{"formula": "Na3GeTeSe2", "sg": "P21/c", "xc": "r²SCAN+rVV10", "volume [A^3/atom]": 26.6}
{"formula": "MgSnAs2", "sg": "P-4m2", "xc": "DFT-r2SCAN", "incompressibility [GPa]": 54}
{"formula": "NaZn3GaSe5", "sg": "P212121", "xc": "r²SCAN+rVV10", "volume [A^3/atom]": 22.6}
{"formula": "Sc3ZrN", "sg": "P63/mmc", "case": "interstitial He", "xc": "DFT-r2SCAN", "interstitial helium binding energy [eV]": -1.49, "volume change on inserting one He atom [Å^3]": 3.7, "change in total magnetic moment of the cell on adding one He atom [μB]": 0.24}
{"formula": "TaBN", "sg": "P-3m1", "xc": "r²SCAN+D4", "ρ [g cm⁻³]": 10.01, "energy relative to competing phases [meV/atom]": 561, "electronic DOS g(EF) [per eV per atom]": 0.34}
{"formula": "Zr3O3N2", "sg": "Cmc21", "xc": "DFT-r2SCAN", "shear modulus G [GPa]": 75, "Young modulus [GPa]": 200}
{"formula": "K2Mg2AsP", "sg": "P4mm", "xc": "DFT-HSE06", "net magnetic moment μ [μ_B/atom]": 0.00}
{"formula": "CaY2O4", "sg": "Fd-3m", "xc": "DFT-HSE06", "computed band gap Eg [eV]": 5.81}
{"formula": "IrGa2", "sg": "Fm-3m", "xc": "DFT-r2SCAN", "ρ [g cm⁻³]": 10.85, "energy relative to competing phases [meV/atom]": 71, "crystal binding energy relative to isolated atoms [eV/atom]": 4.70, "electronic DOS g(EF) [per eV per atom]": 0.41}
{"formula": "Be2PoTe", "sg": "I-42d", "xc": "DD-r²SCANH with spin-orbit coupling", "computed band gap Eg [eV]": 2.09}
{"formula": "ZrCo2Si2", "sg": "I4/mmm", "case": "(105) surface, no spin", "xc": "DFT-r2SCAN", "surface formation energy [J m-2]": 2.30}
{"formula": "NiCuAl3", "sg": "P-3m1", "xc": "DFT-r2SCAN", "enthalpy of formation [eV/atom]": -0.40}
{"formula": "HfSi2N4", "sg": "R-3m", "xc": "r²SCAN+rVV10", "enthalpy of formation [eV/atom]": -1.33}
{"formula": "FeSi", "sg": "C2/m", "case": "(31-1) surface", "xc": "DFT-r2SCAN", "E_vac − EF [eV]": 4.47}
{"formula": "CsCuSiS3", "sg": "C2/m", "xc": "r²SCAN+rVV10", "incompressibility [GPa]": 14}
{"formula": "double perovskite La2MgSnO6", "xc": "DFT-r2SCAN", "enthalpy of formation [eV/atom]": -3.06}
{"formula": "CoScCrO4(2 1 1) surface", "sg": "Imma", "xc": "DFT-r2SCAN", "remark": "may be polar", "surface formation energy [J m-2]": 1.61}
{"formula": "LiZn2GaO4", "sg": "I-4", "xc": "DFT-r2SCAN", "ε_elec from r2SCAN": 3.63}
{"formula": "Nd3BeAlS7", "sg": "P63", "xc": "DFT-r2SCAN", "shear modulus G [GPa]": 31, "Young modulus [GPa]": 80}
{"formula": "LiCuI2", "sg": "I-42d", "case": "(111) surface", "xc": "r²SCAN+rVV10", "surface formation energy [J m-2]": 0.28}
{"formula": "Th3Pt3Sb4", "sg": "I-43d", "case": "(110) surface", "xc": "DFT-r2SCAN", "E_vac − EF [eV]": 4.29}
{"formula": "Zn2Ta2NF11", "sg": "Cmme", "xc": "DFT-HSE06", "computed band gap Eg [eV]": 5.09}
{"formula": "Na2Ba7Si2S7", "sg": "P31m", "xc": "DFT-r2SCAN", "enthalpy of formation [eV/atom]": -1.87}
{"formula": "ordered AgSe0.5S0.5(1 0 1) surface", "sg": "I-42d", "xc": "DFT-r2SCAN", "surface formation energy [J m-2]": 0.11}